Nd2Be2O5 [C2/c]; DFT-r2SCAN (remark: 4f moments left out); magnetization M: 0.0 μB/atom
Bi2Pt2AuTe4 [P-3m1]; r²SCAN+rVV10; cell volume per atom: 26 Å³ per atom
Mn2Si3O(PO4)6 [R-3]; r²SCAN+U; magnetization M: 0.0 μB/atom
CsKLiCuTe2 [P-4m2]; HSE06+D3; cell volume per atom: 28 Å³ per atom
Mg4CoIr6P6 [Im-3m]; DFT-r2SCAN; cell volume per atom: 15 Å³ per atom
Ca2Ge3O8 [C2/m]; DFT-HSE06; magnetization M: 0.0 μB/atom
tenorite (copper(II) oxide), (10-1) surface plane; r²SCAN+U+rVV10; valence band maximum below the vacuum level: 5.8 eV [measured: CuO (C2/c): ionisation energy = 5.34 eV (photoemission threshold)]
SrV2O6 [Pbcn]; DFT-r2SCAN; ρ: 4.27 g/cc; E_hull (compound itself excluded from the hull): 23 meV per atom; cohesive energy: 5.93 eV per atom
Er3Zr3RuPd2 [P-62m]; DFT-r2SCAN; cell volume per atom: 22 Å³ per atom
ordered CuGa0.75Al0.25Te2 [C2], hydrogen interstitial; r²SCAN+rVV10, against HSE06's band edges; depth of the defect's deepest level from the nearer band edge: 0.49 eV; position of the defect's donor level below E_CBM: 0.98 eV; acceptor CTL w.r.t. VBM: 0.49 eV; E_f(H_i⁺, EF = E_VBM): 1.51 eV
DyTm3O6 [Ia-3], neutral oxygen vacancy, O-rich growth conditions; DFT-r2SCAN; E_form: 7.2 eV
ThTaC2 [Pnma]; DFT-PBEsol; B0: 218 GPa
Ca4NiCo3Si8O24 [P1]; r²SCAN+U; G: 65 GPa; Young's modulus (Y): 166 GPa
Ta9S5 [P4/nmm]; DFT-r2SCAN; formation enthalpy: -0.7 eV per atom
LiScTe2 [R-3m]; G0W0 with spin-orbit coupling; calculated energy gap: 1.4 eV
Rb2PbBr4 [Pbam]; r²SCAN+rVV10; B0: 17 GPa